Relaxed structures from a DFT study of SiHI2 adsorbed on Si-terminated tetragonal WSi2(112) precovered with 14.5 F per nm²

They can include metastable forms and reference structures, such as a clean host or a free molecule. Learned potentials proposed many of the starting structures, and made any amorphous part.

A slab (F18HI2Si61W24), relaxed in rev-vdW-DF2 with the first 48 atoms held:
106
Lattice="12.8777 0 0 -3.2607 9.6582 0 0 0 25" pbc="T T F"
Si 3.079 3.092 6
Si 9.518 3.092 6
Si -0.154 6.311 6
Si 6.285 6.311 6
Si 3.051 9.531 6
Si 9.49 9.531 6
Si 5.51 2.3 6.67
Si 11.949 2.3 6.67
Si 2.276 5.519 6.67
Si 8.715 5.519 6.67
Si -0.957 8.739 6.67
Si 5.482 8.739 6.67
W 1.479 1.485 7.322
W 7.918 1.485 7.322
W 4.685 4.705 7.322
W 11.124 4.705 7.322
W 1.451 7.924 7.322
W 7.89 7.924 7.322
Si 3.887 0.671 7.973
Si 10.326 0.671 7.973
Si 0.654 3.89 7.973
Si 7.093 3.89 7.973
Si 3.86 7.109 7.973
Si 10.299 7.109 7.973
Si 3.085 3.098 8.643
Si 9.524 3.098 8.643
Si -0.148 6.317 8.643
Si 6.29 6.317 8.643
Si 3.057 9.537 8.643
Si 9.496 9.537 8.643
W 5.493 2.283 9.294
W 11.932 2.283 9.294
W 2.26 5.503 9.294
W 8.699 5.503 9.294
W -0.973 8.722 9.294
W 5.465 8.722 9.294
Si 1.462 1.468 9.946
Si 7.901 1.468 9.946
Si 4.668 4.688 9.946
Si 11.107 4.688 9.946
Si 1.435 7.907 9.946
Si 7.874 7.907 9.946
Si 3.893 0.676 10.616
Si 10.332 0.676 10.616
Si 0.66 3.896 10.616
Si 7.099 3.896 10.616
Si 3.866 7.115 10.616
Si 10.304 7.115 10.616
W 3.062 3.077 11.231
W 6.281 6.284 11.244
W 9.469 9.526 11.242
W 9.503 3.079 11.259
W -0.168 6.308 11.263
W 3.041 9.522 11.319
Si 2.269 5.434 11.944
Si -1.035 8.748 11.899
Si 5.425 2.279 12.03
Si 11.901 2.279 12.038
Si 8.686 5.474 12.045
Si 5.468 8.647 12.029
Si 1.458 1.503 12.493
Si 7.902 1.474 12.478
Si 4.685 4.691 12.477
Si 11.14 4.732 12.541
Si 7.889 7.912 12.492
Si 1.361 7.825 12.629
W 3.846 0.65 13.217
W 10.359 0.699 13.229
W 0.699 3.922 13.163
W 3.843 7.073 13.214
W 10.338 7.186 13.161
W 7.125 3.92 13.254
Si -0.259 6.22 13.895
Si 2.789 9.269 13.898
Si 8.964 2.463 14.316
Si 9.016 8.964 14.319
Si 2.424 2.588 14.432
Si 5.663 5.645 14.428
Si -0.781 8.64 14.517
Si 2.034 5.821 14.595
F -0.414 3.206 15.027
F 9.433 6.326 15.048
Si 11.671 1.746 15.05
Si 4.826 1.868 15.096
F 6.204 2.807 15.055
Si 8.533 4.925 15.054
Si 5.086 8.059 15.088
F 6.048 9.416 15.06
F 6.761 0.302 15.246
F 0.259 0.827 15.18
F 3.892 3.416 15.154
F 9.993 4.024 15.204
F 6.599 7.09 15.184
F 8.567 2.117 15.849
F 8.595 8.564 15.837
F 5.315 5.205 15.948
F 1.97 2.301 15.967
F -0.95 8.695 16.119
F 4.766 1.503 16.638
F 11.218 1.721 16.571
F 8.06 4.946 16.572
F 4.694 8.004 16.627
Si 1.657 6.146 16.92
H 1.811 7.607 17.197
I -0.728 5.591 17.317
I 3.057 4.892 18.473

A slab (F18HI2Si61W24), relaxed in rev-vdW-DF2 with the first 48 atoms held:
106
Lattice="12.8777 0 0 -3.2607 9.6582 0 0 0 25" pbc="T T F"
Si 3.079 3.092 6
Si 9.518 3.092 6
Si -0.154 6.311 6
Si 6.285 6.311 6
Si 3.051 9.531 6
Si 9.49 9.531 6
Si 5.51 2.3 6.67
Si 11.949 2.3 6.67
Si 2.276 5.519 6.67
Si 8.715 5.519 6.67
Si -0.957 8.739 6.67
Si 5.482 8.739 6.67
W 1.479 1.485 7.322
W 7.918 1.485 7.322
W 4.685 4.705 7.322
W 11.124 4.705 7.322
W 1.451 7.924 7.322
W 7.89 7.924 7.322
Si 3.887 0.671 7.973
Si 10.326 0.671 7.973
Si 0.654 3.89 7.973
Si 7.093 3.89 7.973
Si 3.86 7.109 7.973
Si 10.299 7.109 7.973
Si 3.085 3.098 8.643
Si 9.524 3.098 8.643
Si -0.148 6.317 8.643
Si 6.29 6.317 8.643
Si 3.057 9.537 8.643
Si 9.496 9.537 8.643
W 5.493 2.283 9.294
W 11.932 2.283 9.294
W 2.26 5.503 9.294
W 8.699 5.503 9.294
W -0.973 8.722 9.294
W 5.465 8.722 9.294
Si 1.462 1.468 9.946
Si 7.901 1.468 9.946
Si 4.668 4.688 9.946
Si 11.107 4.688 9.946
Si 1.435 7.907 9.946
Si 7.874 7.907 9.946
Si 3.893 0.676 10.616
Si 10.332 0.676 10.616
Si 0.66 3.896 10.616
Si 7.099 3.896 10.616
Si 3.866 7.115 10.616
Si 10.304 7.115 10.616
W 3.072 3.076 11.239
W 9.501 3.07 11.192
W 6.271 6.299 11.234
W 3.037 9.525 11.239
W 9.474 9.523 11.234
W -0.164 6.304 11.275
Si -1.032 8.728 11.915
Si 11.947 2.264 11.998
Si 2.265 5.437 11.968
Si 8.667 5.52 12.018
Si 5.477 2.251 12.088
Si 5.409 8.689 12.064
Si 1.48 1.482 12.491
Si 7.945 1.529 12.543
Si 4.696 4.71 12.48
Si 1.439 7.909 12.526
Si 7.885 7.93 12.5
Si 11.097 4.678 12.726
W 3.862 0.646 13.226
W 10.378 0.7 13.191
W 0.713 3.895 13.167
W 3.815 7.092 13.234
W 10.329 7.164 13.176
W 7.137 3.98 13.259
Si 9.518 3.056 13.705
Si -0.179 6.263 13.901
Si 2.47 2.55 14.397
Si 9.011 8.934 14.374
Si 5.616 5.693 14.459
Si -0.81 8.643 14.525
Si 2.437 8.935 14.512
Si 2.092 5.705 14.639
Si 11.621 1.776 15.041
Si 5.086 8.176 15.047
F 6.02 9.566 15.018
F 6.836 0.377 15.124
Si 4.915 1.899 15.069
F 6.33 2.806 15.068
F -0.39 3.192 15.074
F 3.968 3.409 15.134
F 9.556 6.082 15.083
F 6.565 7.192 15.102
F 0.192 0.805 15.227
Si 8.429 4.87 15.374
F 2.009 2.239 15.919
F 8.597 8.475 15.872
F 5.205 5.313 15.979
F 1.847 8.463 15.952
F -1.044 8.736 16.113
F 9.332 3.778 16.183
F 11.084 1.708 16.531
F 4.859 1.55 16.617
F 7.701 5.499 16.647
F 4.75 8.128 16.601
Si 1.862 5.699 17.059
I -0.624 5.619 17.253
H 2.302 6.979 17.657
I 2.883 4.004 18.49

A slab (F18Si60W24), relaxed in rev-vdW-DF2 with the first 48 atoms held:
102
Lattice="12.8777 0 0 -3.2607 9.6582 0 0 0 25" pbc="T T F"
Si 3.079 3.092 6
Si 9.518 3.092 6
Si -0.154 6.311 6
Si 6.285 6.311 6
Si 3.051 9.531 6
Si 9.49 9.531 6
Si 5.51 2.3 6.67
Si 11.949 2.3 6.67
Si 2.276 5.519 6.67
Si 8.715 5.519 6.67
Si -0.957 8.739 6.67
Si 5.482 8.739 6.67
W 1.479 1.485 7.322
W 7.918 1.485 7.322
W 4.685 4.705 7.322
W 11.124 4.705 7.322
W 1.451 7.924 7.322
W 7.89 7.924 7.322
Si 3.887 0.671 7.973
Si 10.326 0.671 7.973
Si 0.654 3.89 7.973
Si 7.093 3.89 7.973
Si 3.86 7.109 7.973
Si 10.299 7.109 7.973
Si 3.085 3.098 8.643
Si 9.524 3.098 8.643
Si -0.148 6.317 8.643
Si 6.29 6.317 8.643
Si 3.057 9.537 8.643
Si 9.496 9.537 8.643
W 5.493 2.283 9.294
W 11.932 2.283 9.294
W 2.26 5.503 9.294
W 8.699 5.503 9.294
W -0.973 8.722 9.294
W 5.465 8.722 9.294
Si 1.462 1.468 9.946
Si 7.901 1.468 9.946
Si 4.668 4.688 9.946
Si 11.107 4.688 9.946
Si 1.435 7.907 9.946
Si 7.874 7.907 9.946
Si 3.893 0.676 10.616
Si 10.332 0.676 10.616
Si 0.66 3.896 10.616
Si 7.099 3.896 10.616
Si 3.866 7.115 10.616
Si 10.304 7.115 10.616
W 3.064 3.078 11.243
W 9.469 9.528 11.248
W 9.501 3.076 11.264
W -0.164 6.304 11.265
W 6.274 6.287 11.251
W 3.042 9.512 11.332
Si 2.284 5.431 11.881
Si -1.039 8.748 11.901
Si 5.427 2.28 12.033
Si 11.897 2.275 12.02
Si 8.684 5.475 12.044
Si 5.473 8.652 12.009
Si 1.458 1.497 12.491
Si 7.9 1.47 12.481
Si 4.697 4.686 12.489
Si 11.13 4.723 12.54
Si 7.886 7.911 12.499
Si 1.351 7.852 12.617
W 3.847 0.649 13.23
W 10.366 0.703 13.228
W 0.702 3.919 13.166
W 10.331 7.187 13.156
W 7.136 3.924 13.263
W 3.859 7.077 13.254
Si -0.271 6.246 13.86
Si 2.801 9.28 13.904
Si 8.96 2.457 14.305
Si 2.042 5.768 14.322
Si 9.027 8.978 14.311
Si 2.431 2.562 14.426
Si 5.685 5.639 14.452
Si -0.756 8.612 14.538
Si 11.677 1.766 15.054
Si 4.837 1.877 15.102
F 6.214 2.816 15.069
F -0.418 3.236 15.05
F 3.894 3.414 15.148
Si 8.568 4.92 15.082
F 9.423 6.348 15.056
Si 5.126 8.073 15.129
F 6.075 9.43 15.079
F 6.775 0.315 15.246
F 0.269 0.848 15.174
F 6.613 7.096 15.229
F 10.03 4.076 15.268
F 8.586 2.134 15.848
F 8.609 8.59 15.834
F 1.973 2.321 15.967
F 5.288 5.219 15.965
F -0.899 8.54 16.143
F 4.77 1.509 16.641
F 11.225 1.721 16.572
F 8.037 4.954 16.578
F 4.705 8.028 16.655
